β-Si3N4 [P63/m], P on Si's site, charge -1, atom: P with 3 N at 1.72 to 1.77 Å, part of the defect
functional: HSE06 ΔSCF on r2SCAN geometries
remark: such values missed their lab check, which had only other elements
core-level P 2p binding-energy shift (relative to P on Si's site at charge +1): -3.43 eV

alpha-quartz SiO$_2$ [P3$_2$21], complex of an O vacancy and P on the Si site ($\mathrm{V_{O}}$–$\mathrm{P_{Si}}$), charge -1, atom: P with 2 O at 1.67 to 1.68 Å and 1 Si at 2.33 Å, part of the defect
functional: PBEsol ΔSCF on r2SCAN geometries
remark: such values missed their lab check, which had only other elements
core-level P 2p binding-energy shift (relative to P on Si's site at charge +1): -6.15 eV

4H-SiC [P63mc], P on C's site next to interstitial O, 4H polytype, charge -1, on the C site with 4 Si at 1.89 Å, atom: P with 4 Si at 2.14 to 2.19 Å, part of the defect
functional: HSE06 ΔSCF on r2SCAN geometries
remark: such values missed their lab check, which had only other elements
core-level P 2p binding-energy shift (relative to P on Si's site at charge +1): -4.10 eV

wurtzite AlN [P6$_3$mc], P on the Al site ($\mathrm{P_{Al}}$), charge 0, atom: P with 3 N at 1.78 Å, part of the defect
functional: r2SCAN ΔSCF
remark: such values missed their lab check, which had only other elements
core-level P 2p binding-energy shift (relative to P on Al's site at charge +2): -3.31 eV
initial-state part of the P 2p shift (relative to P on Al's site at charge +2): -3.22 eV
final-state (screening) part of the P 2p shift (relative to P on Al's site at charge +2): -0.09 eV

wurtzite GaN [P6$_3$mc], complex of a F interstitial defect and P on the N site ($\mathrm{F_{i}}$–$\mathrm{P_{N}}$), charge -1, atom: P with 4 Ga at 2.15 to 2.25 Å and 1 F at 2.37 Å, part of the defect
functional: PBEsol ΔSCF on r2SCAN geometries
remark: such values missed their lab check, which had only other elements
core-level P 2p binding-energy shift (relative to P on Ga's site at charge +2): -6.29 eV

ZB InP, Ge on the P site ($\mathrm{Ge_{P}}$), charge -1, atom: P with 4 In at 2.54 to 2.58 Å, 4.2 Å from the defect
functional: HSE06 ΔSCF on r2SCAN geometries
remark: such values missed their lab check, which had only other elements; one k-point can split like atoms by about 0.3 eV
core-level P 2p binding-energy shift (relative to the perfect crystal): -0.30 eV

zinc-blende GaP [F-43m], interstitial H, charge +1, atom: P with 1 H at 1.42 Å and 3 Ga at 2.37 Å, 1.4 Å from the defect
functional: PBEsol ΔSCF on r2SCAN geometries
remark: such values missed their lab check, which had only other elements
core-level P 2p binding-energy shift (relative to the perfect crystal): 0.91 eV

Si2N2O [Cmc21], F on O's site next to P on Si's site, charge -2, atom: P with 2 N at 1.78 to 1.81 Å and 1 Si at 2.25 Å, part of the defect
functional: r2SCAN ΔSCF
remark: such values missed their lab check, which had only other elements
core-level P 2p binding-energy shift (relative to P on Si's site at charge +1): -7.36 eV
initial-state part of the P 2p shift (relative to P on Si's site at charge +1): -6.96 eV
final-state (screening) part of the P 2p shift (relative to P on Si's site at charge +1): -0.40 eV

diamond-cubic Ge, complex of a H interstitial defect and a substitutional P impurity ($\mathrm{H_{i}}$–$\mathrm{P_{Ge}}$), at the measured lattice, charge 0, atom: P with 3 Ge at 2.38 Å, part of the defect
functional: HSE06 ΔSCF on r2SCAN geometries
remark: such values missed their lab check, which had only other elements; one k-point can split like atoms by about 0.3 eV
core-level P 2p binding-energy shift (relative to P on Ge's site at charge +1): -1.04 eV

monoclinic HfO$_2$ [P2$_1$/c], P on the Hf site ($\mathrm{P_{Hf}}$), charge -1, atom: P with 3 O at 1.65 to 1.70 Å, part of the defect
functional: HSE06 ΔSCF on r2SCAN geometries
remark: such values missed their lab check, which had only other elements
core-level P 2p binding-energy shift (relative to P on Hf's site at charge +1): -2.70 eV

2H-WSe$_2$, complex of P on the Se site and O on the Se site ($\mathrm{P_{Se}}$–$\mathrm{O_{Se}}$), 2H polytype, at the measured lattice, charge -1, atom: P with 3 W at 2.44 Å and 1 O at 2.81 Å, part of the defect
functional: PBEsol ΔSCF on r2SCAN geometries
remark: such values missed their lab check, which had only other elements
core-level P 2p binding-energy shift (relative to P on Se's site at charge -1): 0.04 eV